Within r2SCAN meta-GGA, O bound to the Al vacancy in Ti2AlN [P6_3/mmc] (oxygen with 3 Ti in its first coordination shell) is found to have a closest O-Ti contact of 1.95 Å and an O offset from the closest perfect-lattice Al position (a vacancy) of 1.20 Å.